Calculated properties

When Sn$_3$TeS$_2$Se$_3$ (#156) is calculated with LDA (VWN), the DOS within ~0.2 eV of E$_F$ is 0.168 states/eV per atom.